We ran r²SCAN+rVV10//rev-vdW-DF2 on the surface reaction MoF6(ads) + SiH3(ads) → MoF5(ads) + SiH3F(ads) on Mo(110) (remark: this method puts whole depositions too far uphill; an adsorbed state has a lower form, perhaps behind a barrier) and found that its reaction energy (each species adsorbed separately) is -2.09 eV. We ran r²SCAN+rVV10 on the short-circuited Fe/BaTiO3/Fe heterostructure (tetragonal P4mm film, all layers (001)-oriented) (17 cation planes thick, ending in BaO, bcc Fe strained to fit the film, abrupt single-domain model, planes counted from the interface that the polarization points away from) (remark: not checked against measurements) and found that its mean cation Bader charge in cation plane 13 is 1.56 e, its mean cation Bader charge in cation plane 14 is 2.27 e, its mean cation Bader charge in cation plane 15 is 1.56 e, its mean cation Bader charge in cation plane 16 is 2.26 e and its mean cation Bader charge in cation plane 17 is 1.43 e. We ran r²SCAN+rVV10//rev-vdW-DF2 on the reaction Cu(dmap)2* → Cu(CH3N(CH3)CH2C(CH3)O)(dmap)* + H* on Al-terminated θ-CuAl2(001) precovered with 1.6 dmap per nm² (1.83 nm² cell, dmap: 1-dimethylamino-2-propoxide) (remark: the same calculation in rev-vdW-DF2 missed its lab check on clean surfaces' barriers; the layer rearranges into a higher form than its reference, and a lower one may exist; it binds differently on the clean surface) and found that its energy of the transition state less that on the clean surface, both relative to the gas is 1.28 eV. We ran harmonic transition-state theory on r²SCAN+rVV10//rev-vdW-DF2 on the transfer of one nitrogen atom from adsorbed MoONCl to the Mo/N-terminated β-Mo2N(001) surface to leave adsorbed MoOCl (remark: the same calculation in rev-vdW-DF2 missed its lab check on barriers) and found that its log10 of the forward rate constant in s⁻¹ (200 °C) is -0.5, its log10 of the forward rate constant in s⁻¹ (300 °C) is 1.8, its log10 of the forward rate constant in s⁻¹ (400 °C) is 3.5 and its log10 of the backward rate constant in s⁻¹ (300 °C, per site at unit coverages) is 0.0. We ran transition-state theory on r²SCAN+rVV10 on the reaction Ru(tmm)(CO)3 → Ru(tmm)(CO)2* + CO (Ru(tmm)(CO)3 = tricarbonyl(trimethylenemethane)ruthenium) at a full inhibitor layer of pivalic acid (bound by tBuCOOH + NH2* → C5H9O2* + NH3; 3.4 per nm²), less one molecule per cell, on amorphous Si3N4 with 4.3 NH2 and 4.3 NH per nm² (1.16 nm² cell, gas at 10 Pa) (remark: not checked against measurements; an unconfirmed saddle; its edge-sharing tetrahedra may be unusually reactive; one patch of a glass that a learned potential made; the slab has a lower form; with estimated vibrations) and found that its log10 of the net rate per site in s⁻¹, ignoring competing reactions (150 °C) is -25.4, its log10 of the net rate per site in s⁻¹, ignoring competing reactions (250 °C) is -20.6 and its log10 of the net rate per site in s⁻¹, ignoring competing reactions (350 °C) is -17.3. When inward diffusion of H at the Ir(100) surface (1.7 H atoms/nm², from its most stable site up to 2.15 Å deep to that 2.15 to 4.3 Å deep, no tunneling) is calculated with RPBE + harmonic transition-state theory on rescaled rev-vdW-DF2 geometries and vibrations (remark: the real surface reconstructs, unlike this one), the log10 of the rate constant in s⁻¹ (200 °C) is 9.1, the log10 of the rate constant in s⁻¹ (300 °C) is 9.7 and the log10 of the rate constant in s⁻¹ (400 °C) is 10.2. We ran optB86b-vdW on a 3-layer stack of α-In2Se3 (fourfold side down) in AbBcA BcCaB CaAbC stacking (sites lettered from the bottom, anions in capitals) (remark: not checked against measurements) and found that its lattice constant (fixed at the lone layer's) is 4.047 Å. When a carbon–vacancy defect pair (C_O–Va_O) in monoclinic HfO2 (charge -1, spin 1/2, on the O site with 4 Hf at a mean 2.20 Å and the O site with 3 Hf at a mean 2.08 Å, about C1 symmetry, nucleus: Hf with 6 O at 2.03 to 2.24 Å, with the most spin) is calculated with DD-PBE0 on HSE06 geometries, the net spin on the atom (in its Voronoi cell) is 0.322 electrons.